First-principles data

[r2SCAN+U] MnAs2O4 in C2: largest site-resolved magnetic moment = 4.07 μ_B, magnetisation μ0M = 0.00 T, energy gain of the FM state over the most stable alternative spin configuration = -50 meV per magnetic atom